Calculated properties

Calculations on ZrTi4Se10 [P-3m1] (at 1 GPa) with r²SCAN+D3(BJ) yield an electronic DOS in a window of about ±0.4 eV centered on the Fermi energy of 0.296 states/eV per atom.

With DFT (r2SCAN), we obtain for TaCoAg intermetallic [Cmcm] (uniaxially strained by +1.6% along [010]) a distance from Ag to its farthest first-shell neighbor of 3.391 angstrom and a strain averaged over the two transverse directions of -0.338 %.

Calculations on Co6InGa3Al2 [Cm] with SevenNet-l3i5 (machine-learned potential) yield an atomic volume of 12.4 A^3/atom.

Calculations on W5Ni [Cmmm] with DFT (r2SCAN) yield an electronic DOS in a window of about ±0.2 eV centered on the Fermi energy of 0.604 states/eV per atom.

With DFT (PBEsol), we obtain for L21 AlNi2Cr a calculated electronic band gap of 0.00 eV.

Calculations on MgSc4Ag2Zn [R-3m] with hybrid DFT (HSE06) yield a formation energy of -0.25 eV/atom.

Calculations on Hg2CdZn2Se2Te3 [P1] (ordering with Cm symmetry, 46% of pairs unlike) with Stillinger-Weber (force field) yield an E − E(Cm order, 54% unlike pairs) of -4.328 meV atom⁻¹.

Calculations on VMn intermetallic [Imma] with DFT (PBEsol) yield an electronic DOS in a window of about ±0.2 eV centered on the Fermi energy of 0.709 states/eV per atom, a Fermi-surface average of vF of 4.182 10⁵ m/s, a modulus of rigidity (Hill average) of 119.3 GPa, a Young's modulus (Voigt–Reuss–Hill average) of 310.2 GPa, a Poisson's ratio from the Hill-averaged bulk and shear moduli of 0.301 and a polycrystalline longitudinal sound velocity of 7.385 km s⁻¹.

With hybrid DFT (HSE06), we obtain for SrSc2S3O [Cmc21] (+0.75% biaxial strain in the (001) plane) an atomic volume of 19.8 A^3/atom.

With DFT (LDA), we obtain for CdSbP [R3m] a calculated electronic band gap of 0.00 eV.

With LDA+U, we obtain for PdCo2SiO4 [Fmm2] ((001) in-plane biaxial strain of -3%) a maximum local spin moment of 2.584 μB.

With MS-PBEl, we obtain for LaFeIrSn2 [I-4m2] (remark: not the ground state; doubtful: it includes the strain energy of another functional's geometry) a formation energy of -0.39 eV/atom.

With rMS-RPBEl, we obtain for Nb2RuCo3 intermetallic [R-3m] an electronic DOS in a window of about ±0.2 eV centered on the Fermi energy of 1.432 states/eV per atom.

With DFT (LDA), we obtain for strontium zirconium titanium oxide (Sr2ZrTiO6) [P4/mmm] (using the Ba2ZrTiO6 cell parameters) a calculated electronic band gap of 1.70 eV.

With CHGNet 0.3.0 (machine-learned potential), we obtain for tungsten titanium oxide (WTiO4) [Pnna] an atomic volume of 10.6 A^3/atom.

Calculations on Pb2SiGe2 [Cm] (uniaxially strained by -1% along [100]) with DFT (r2SCAN) yield an atomic volume of 28.6 A^3/atom.

With r²SCAN+D3(BJ), we obtain for Zr2Ti3SSe9 [P3m1] an electronic DOS in a window of about ±0.4 eV centered on the Fermi energy of 0.253 states/eV per atom.

With DFT (PBEsol), we obtain for Al2In2SeS3 [Cm] (ordering with Cm symmetry, 40% of pairs unlike) a calculated electronic band gap of 0.00 eV.

Calculations on strontium nitride chloride [R-3m] with PET-OMat-S (machine-learned potential) yield a lowest zone-center optical phonon frequency (negative if imaginary) of 101.3 cm-1.

Calculations on lead tin mercury selenide (Pb2SnHgSe4) [P2/m] with MS1 (remark: doubtful: it includes the strain energy of another functional's geometry) yield a formation energy of -0.33 eV/atom.

Calculations on tantalum selenide (Ta2Se5) [Pmmn] ((001) in-plane biaxial strain of -1%) with HSE06+D3 yield a calculated minimum direct band gap of 1.408 eV, an E_strain of 1.881 meV atom⁻¹ and a mean biaxial stress (tension positive) of -0.752 GPa.

With SCAN, we obtain for MgIrRhAl intermetallic [F-43m] ((001) in-plane biaxial strain of +3%) an atomic volume of 14.1 A^3/atom.

With r²SCANh, we obtain for Li2MnSiSe4 [I-42m] (+2.25% biaxial strain in the (001) plane) a total magnetic moment per atom of 0.62 μ_B/atom.

Calculations on Al2Co2AuFeTi2 [P-4m2] with DFT (PBEsol) (remark: not the ground state) yield a C13 of 170.4 GPa, a C33 of 223.9 GPa, a C44 of 114.0 GPa, a maximum local spin moment of 1.050 μB, a Poisson's ratio from the Hill-averaged bulk and shear moduli of 0.321 and a polycrystalline longitudinal sound velocity of 5.854 km s⁻¹.

With DFT (r2SCAN), we obtain for Cr3Pt7 [C2/m] an atomic volume of 14.8 A^3/atom.

Calculations on Mg2PtO4 [Cmmm] with hybrid DFT (HSE06) yield an electron effective mass m* of 0.70 mₑ.

Calculations on ZnAl2B6 [P6/mmm] (P6/mmm order with 50% unlike pairs) with DFT (LDA) yield a calculated electronic band gap of 0.00 eV.

With DFT (PBEsol), we obtain for tin vanadium fluoride (SnVF5) [Immm] (treated as non-magnetic) an electronic DOS in a window of about ±0.4 eV centered on the Fermi energy of 0.906 states/eV per atom and a relative energy vs. FM start of 732.5 meV per V atom.

With HSE06+D3, we obtain for CClN [R3m] an electron effective mass m* of 1.06 mₑ.

With MS1, we obtain for Nb2MoAl intermetallic [Fm-3m] an electronic DOS in a window of about ±0.4 eV centered on the Fermi energy of 0.855 states/eV per atom.

Calculations on strontium calcium tin oxide (Sr2CaSn3O9) [Pm] with MACE-MPA-0 (machine-learned potential) yield a lowest zone-center optical phonon frequency (negative if imaginary) of 45.88 cm-1.

Calculations on LuGeTeO6 [P312] with WC (remark: doubtful: the average over energy may be far from the value at the Fermi level itself, and can even change the other way) yield an electronic DOS in a window of about ±0.2 eV centered on the Fermi energy of 0.460 states/eV per atom.